First-principles data

cinnabar-type HgSe, Mo substitutional on Hg (Mo_{Hg}), 1 in 12 by DFT (LDA) (remark: doubtful: it includes the strain energy of another functional's geometry) -> substitutional energy 1.55 eV
In3Mg3Rh (P6_3/mmc, hexagonal), Zn substitutional on In (Zn_{In}), 1 in 12 by DFT (PBEsol) -> substitutional energy 0.30 eV
LaMgNi4 (F-43m, cubic), Zn substitutional on Mg (Zn_{Mg}), 1 in 4 by DFT (PBEsol) -> substitutional energy 0.08 eV
MnAl12 (Im-3), Bi substituting for Mn, 1 in 4 by rev-vdW-DF2 (remark: doubtful: it includes the strain energy of another functional's geometry) -> substitutional energy 4.75 eV
Cu2S3Si (Cmc2_1, orthorhombic), Bi substitutional on Si (Bi_{Si}), 1 in 6 by r²SCAN+SOC (remark: doubtful: it includes the strain energy of another functional's geometry) -> substitutional energy 2.49 eV
211 MAX phase AlCNb2, La substitutional on Nb (La_{Nb}), 1 in 16 by PET-OMat-S (machine-learned potential) -> substitutional energy 2.59 eV
Ge3Si (Pmma, orthorhombic), Ga substitutional on Ge (Ga_{Ge}) (site 3 of 3), 1 in 24 by MACE-MPA-0 (machine-learned potential) -> substitutional energy 0.18 eV
C5Hf2Nb2Ti (R3m, rhombohedral), Ta substitutional on Ti (Ta_{Ti}), 1 in 4 by DFT (PBEsol) -> substitutional energy 0.13 eV
Pb3SSeTe (P3m1), Br substituting for Se (site 2 of 2), 1 in 6 by DFT (r2SCAN) -> substitutional energy 0.09 eV
GeSi5Sn6 (Pm, monoclinic), Sb substitutional on Si (Sb_{Si}) (site 3 of 5), 1 in 10 by hybrid DFT (HSE06) -> substitutional energy 0.35 eV
As2BK3 (C2/c, monoclinic), Te substitutional on As (Te_{As}), 1 in 8 by vdW-DF2 (remark: doubtful: it includes the strain energy of another functional's geometry) -> substitutional energy 0.60 eV
YScCS (R3m), Si substituting for C, 1 in 13 by DFT (LDA) (remark: doubtful: it includes the strain energy of another functional's geometry) -> substitutional energy 0.91 eV
La5S8Y3 (R-3m, rhombohedral), Ba substitutional on La (Ba_{La}) (site 1 of 3), 1 in 10 by PET-OMat-S (machine-learned potential) -> substitutional energy 0.98 eV
ZrAgCu (P-6m2), Hf substituting for Zr, 1 in 12 by DFT (PBEsol) -> substitutional energy 0.18 eV
MoP3TaW (P-6m2, hexagonal), Nb substitutional on Ta (Nb_{Ta}) (site 1 of 2), 1 in 6 by SCAN+rVV10 (remark: doubtful: it includes the strain energy of another functional's geometry) -> substitutional energy -0.35 eV
AsGa3In4P6 (Imm2, orthorhombic), Sn substitutional on P (Sn_{P}) (site 6 of 6), 1 in 12 by PET-MAD-S 1.6 (machine-learned potential) -> substitutional energy 1.79 eV